Computed values

HfO₂(001) (monoclinic, hydroxylated, bridging OH at 7.6 nm⁻²), surface O atom (bonded to H and 2 Hf; donating an H bond to Br; 0.2 Å below the adsorbate-free surface's top heavy atom) beside reacted HBr (split into Br (on Hf) and H (on O)), coverage 0.95 per nm²; HSE06 ΔSCF on r2SCAN+rVV10 geometries (remark: its lab check passed, but had no case like this; other products may be lower); core-level O 1s binding energy (from the vacuum level of the adsorbate-free surface, calibrated to one measured line) 536.82 eV; core-level O 1s binding-energy shift (relative to the substrate's own line) 1.51 eV